Compound; Case; Functional; Remark; Binding energy (positive if bound) relative to 2 separate atoms of interstitial F 6.3 Å into the β-Ga2O3 (Fermi level at the VBM of β-Ga2O3) [eV]; Binding energy (positive if bound) relative to 2 separate atoms of interstitial F 6.3 Å into the β-Ga2O3 (Fermi level at mid-gap of β-Ga2O3) [eV]; Binding energy (positive if bound) relative to 2 separate atoms of interstitial F 6.3 Å into the β-Ga2O3 (Fermi level at the CBM of β-Ga2O3) [eV]
V_O + 2F defect close to the β-Ga2O3(-201)/amorphous SiO2 interface; 1.0 Å on the β-Ga2O3 side of interface 1; r²SCAN; "one site in one model; not checked against measurements"; 5.73; 5.73; 2.77